When hexagonal CaMnPH (P6_3mc, #186) (on the lattice of CaCdPH) is calculated with HSE06, the largest spin moment on one atom is 4.412 μB.

We ran Hartree-Fock on rhombohedral MnGe3S2Te2 (R-3m, #166) and found that its largest spin moment on one atom is 4.739 μB.